Simulation summary

At the PBEsol level, W [Im-3m] (in uniaxial strain normal to (111), lateral lattice held) shows a true tensile stress (at 18% tensile strain) of 46.8 GPa, a true tensile stress (at 21% tensile strain) of 49.6 GPa, a true tensile stress (at 24% tensile strain) of 51.6 GPa, a true tensile stress (at 27% tensile strain) of 52.9 GPa, a true tensile stress (at 30% tensile strain) of 53.7 GPa and a true tensile stress (at 33% tensile strain) of 53.6 GPa.